DFT (PBEsol) run on Cu (#225), ordered Ca-for-Cu substitution (1 per 16 Cu sites), neutral Cu15Ca cell of symmetry Im-3m finished: average cell edge a reduced to the host unit cell = 3.654 angstrom
RPBE run on Mo (Im-3m), ordered alloy with S on 1 of 16 Mo sites, neutral Mo15S cell of symmetry P4mm finished: average cell edge a reduced to the host unit cell = 3.174 angstrom, mean host-cell lattice constant b = 3.170 angstrom, average lattice parameter c referred to the host unit cell = 3.170 angstrom
DFT (PBEsol) run on W (#229), ordered Se-for-W substitution (1 per 16 W sites), neutral W15Se cell of symmetry Pm-3m finished: average cell edge a reduced to the host unit cell = 3.153 angstrom
r2SCAN meta-GGA run on aluminum nitride AlN (#186), ordered O-for-N substitution (1 per 8 N sites), wurtzite structure, neutral Al8N7O cell of symmetry Cm finished: average cell edge a reduced to the host unit cell = 3.089 angstrom, mean host-cell lattice constant b = 3.124 angstrom, average lattice parameter c referred to the host unit cell = 5.047 angstrom, mean angle between the b and c axes of the host cell = 88.09 °, mean interaxial angle γ of the host cell = 119.62 °, magnetic moment on the O atom = 0.12 μB